Computed values

Formula; Space group; System; Method; Remark; Electron affinity [eV]; experiment
Hf3S5Te; #146; sheet, layer count 2; HSE06@PBE; doubtful; 4.6; -
HfSn3Se8; P-3m1; sheet, 2 layers; PBE+D3(BJ); -; 5.7; -
α-quartz silica; -; (0001) slab, 7.3 Å thick layer; DFT (PBE); -; 4.4; SiO2 (amorphous): electron affinity = 0.9 eV (300 K, approximate)
wurtzite boron phosphide; -; (10-10) slab, 11.0 Å thick layer; PBE+D3(BJ); -; 4.5; -
Zr2Sn2SeS7; -; sheet; DFT (PBEsol); -; 6.2; -
SnSi2Ge3; #156; (11-20) slab, 4.1 Å thick hydrogen-passivated film; DFT (PBEsol); -; 3.0; -
SnGeSeTe; #8; (010) slab, 6.3 Å thick layer; DFT (PBE); -; 4.1; -
chalcopyrite CuInSe2; I-42d; (110) surface, 6.2 Å film; HSEsol; -; 4.3; CuInSe2 (chalcopyrite, I-42d): electron affinity = 4.58 eV (300 K)
CsGaS2-mC16; C2/c; (001) surface, 8.3 Å film; DFT (PBE); -; 2.7; -
GeSSe; #156; sheet, layer count 4; SCAN; doubtful: the smearing may have much effect on the result; 5.6; -
zinc-blende CdS; F-43m; (110) surface, 18.8 Å film; DFT-LDA; -; 5.0; CdS (P63mc): electron affinity = 4.5 eV (n-type)
BiIr2NbS8; -; neutral Ir vacancy (site 2 of 2) in a sheet, calculated in a cell of 36 atoms; DFT (PBEsol); -; 5.5; -